Computed values

As1 Au2 Cs3 P1 Rb1 (Pm); DFT (PBEsol); formation energy per atom -0.47 eV per atom
C2 V1 W1 (P31m); MS0; formation energy per atom 0.21 eV per atom
Au1 Rh1 Sn2 (P$\bar{3}$m1); r2SCAN meta-GGA; ρ$_{0λ}$ along c 18.85 10⁻¹⁶ Ω m²
KNa3Pt2H4 (P-4m2); DFT (PBEsol); bulk modulus 21 GPa
Co1 Ir5 (P4/mmm); optB88-vdW; magnetic moment 0.00 Bohr magnetons per atom
Cd1 Cl3 Fr1 (Pm$\bar{3}$m), +0.75% shear, axes [110] and [001]; HSE06 hybrid DFT; computed lowest direct band-gap energy E$_{dir}$ 3.549 eV
C1 In1 Mn3 (Pm$\bar{3}$m); DFT (PBEsol); magnetic moment 0.85 Bohr magnetons per atom
Au1 H5 Rb2 (I4mm); HISS+SOC; atomic volume 19.9 Å³/atom
magnesium molybdate (MgMoO$_4$) (Cmcm); r2SCAN meta-GGA; direction-averaged hole mass m$_h$ (harmonic mean) 1.355 mₑ; VRH shear modulus G 44.61 GPa; Young's modulus (Voigt–Reuss–Hill average) 109.3 GPa; Poisson's ratio (Voigt–Reuss–Hill average) 0.225; longitudinal sound speed in the polycrystalline material 5.667 km/s
Ge1 Nb1 Rh1 (F$\bar{4}$3m), +0.5% [110] uniaxial strain; DFT (PBEsol) (remark: doubtful); one-third of the trace of the high-frequency dielectric tensor 22.75; directionally averaged long-wavelength refractive index 4.770
Ca3 Ga2 Sb4 (C2/c); r2SCAN0; atomic volume 29.6 Å³/atom
CaCl2-type platinum dioxide, -4.5% [001] uniaxial strain; r2SCAN meta-GGA; atomic volume 10.6 Å³/atom
RhPt2Cu (Pmmm), on the lattice of CoPt2Cu; DFT-LDA; average DOS within approximately ±0.2 eV of the Fermi level 1.229 states/eV per atom; average v$_F$ 2.852 10⁵ m/s
O1 Tl1 (I4/mmm); BEEF-vdW; formation energy per atom -0.63 eV per atom
Au2 Hf3 (I4/mmm); r2SCAN+SOC; average DOS within approximately ±0.2 eV of the Fermi level 0.995 states/eV per atom
Ca1 Fe2 I6 (C2/m); rVV10; largest on-site spin moment 3.455 μB
Ge3 Si1 (Pmma), (010) plane strained biaxially by +3%; PET-MAD-S 1.6 (machine-learned potential); atomic volume 23.1 Å³/atom
Al2 Ga1 P3 (P3m1), (0001) plane strained biaxially by -1.2%; PET-MAD-S 1.6+D3(BJ) (machine-learned potential); strain-induced change in total energy 3.475 meV per atom; mean in-plane stress (negative in compression) -2.349 GPa
Al3 Ga2 In1 Sb6 (Pmm2); SCAN (remark: doubtful: it includes the strain energy of another functional's geometry); formation energy per atom -0.18 eV per atom
S1 Se2 Te1 Zn4 (Pmm2); HSE06 hybrid DFT; largest Te–ligand distance in the first coordination shell 2.611 Å
Ba1 H1 Hg1 Sb1 (P4/nmm); DFT (PBEsol); density 8.078 g/cm3; mean NN distance 2.812 Å; lattice parameter a 4.758 Å; cell length c 8.366 Å; average of the 4 shortest interatomic distances from the Sb site 2.941 Å
Ge1 Hf1 S2 (R$\bar{3}$m), cell parameters taken from HfSnS$_2$; SOGGA; average DOS within approximately ±0.2 eV of the Fermi level 0.420 states/eV per atom; average v$_F$ 6.857 10⁵ m/s
As2 Au1 Bi2 Hg1 (Pm); optPBE-vdW (remark: doubtful: this method may have relaxed the cell to another structure than the given one); average DOS within approximately ±0.2 eV of the Fermi level 0.346 states/eV per atom
AgBSe2 (Cc), at 4 GPa; r2SCAN meta-GGA; largest Ag–ligand distance in the first coordination shell 2.676 Å; volume change -14.56 %